First-principles data

According to r2SCAN, a random solid solution of Gd0.25La1.75O3 (Ia-3) has an average lanthanum–oxygen nearest-neighbour (NN) separation of 2.44 Å and an average gadolinium–oxygen nearest-neighbour (NN) separation of 2.36 Å.

At the r2SCAN level, a random solid solution of Ta2O4.833Se0.167 (C2/c) shows an average tantalum–oxygen nearest-neighbour (NN) separation of 2.01 Å and an average tantalum–selenium nearest-neighbour (NN) separation of 2.44 Å.

According to r2SCAN, a random solid solution of La3Ir0.25Ta0.75O7 (Cmcm) has an average iridium–oxygen nearest-neighbour (NN) separation of 1.98 Å and an average tantalum–oxygen nearest-neighbour (NN) separation of 2.00 Å.

At the r2SCAN level, a random solid solution of Cr2Ga0.25Ge0.75C (P63/mmc) shows an average chromium–gallium nearest-neighbour (NN) separation of 2.66 Å, an average chromium–germanium nearest-neighbour (NN) separation of 2.65 Å, an average first-neighbour Ga–Ga interatomic distance of 2.96 Å, an average gallium–germanium nearest-neighbour (NN) separation of 2.99 Å and an average first-neighbour Ge–Ge interatomic distance of 3.02 Å.

According to r2SCAN, a random solid solution of IrSc0.267Al0.733 (Pm-3m) has an average iridium–aluminum nearest-neighbour (NN) separation of 2.63 Å and an average iridium–scandium nearest-neighbour (NN) separation of 2.69 Å.

According to r²SCAN+U, a random solid solution of GdGa0.75V0.25O3 (Pnma) has an average vanadium–oxygen nearest-neighbour (NN) separation of 2.01 Å and an average gallium–oxygen nearest-neighbour (NN) separation of 1.99 Å.

According to r²SCAN+rVV10, a random solid solution of Rh0.5Sb1.5Te3 (R-3m) has an average antimony–tellurium nearest-neighbour (NN) separation of 3.08 Å and an average rhodium–tellurium nearest-neighbour (NN) separation of 2.72 Å.

At the r2SCAN level, a random alloy of Cu2ZnSiSeS3 (Pmn21) shows an average copper–selenium nearest-neighbour (NN) separation of 2.41 Å, an average copper–sulfur nearest-neighbour (NN) separation of 2.29 Å, an average zinc–selenium nearest-neighbour (NN) separation of 2.45 Å, an average zinc–sulfur nearest-neighbour (NN) separation of 2.36 Å, an average silicon–selenium nearest-neighbour (NN) separation of 2.28 Å and an average silicon–sulfur nearest-neighbour (NN) separation of 2.15 Å.